## MgNb2O4 [Pm]
r2SCAN meta-GGA results
net moment: 0.00 μB/atom

## La17Se24 [P1, triclinic]
r2SCAN meta-GGA results
net moment: 0.00 μB/atom

## Ni6Ir15Pt4Ga2 [C2/m, monoclinic]
r2SCAN meta-GGA results
remark: the magnetic order is undecided
net moment: 0.16 μB/atom

## NbSiAs [P4/nmm]
DFT (PBEsol) results
net moment: 0.00 μB/atom

## NdSe2 [P2_1/c, monoclinic]
r2SCAN+rVV10 results
remark: 4f moments left out
net moment: 0.00 μB/atom

## Ba5MgSc2W2O15 [R-3m]
HSE06 hybrid DFT results
net moment: 0.00 μB/atom

## Ca7Cu8ZnO16 [P4mm]
HSE06 hybrid DFT results
net moment: 0.00 μB/atom

## BiRuS [P2_1/c, monoclinic]
r2SCAN meta-GGA results
net moment: 0.00 μB/atom

## Fe2W2MoO12 [Pbcn, orthorhombic]
r2SCANh results
net moment: 0.00 μB/atom

## In2AlAs3 [Cc, monoclinic]
r2SCAN+rVV10 results
net moment: 0.00 μB/atom

## Bi2Po [P2_1/m, monoclinic]
r2SCAN+rVV10 results
net moment: 0.00 μB/atom

## NaYSn [P-62m]
r2SCAN meta-GGA results
net moment: 0.00 μB/atom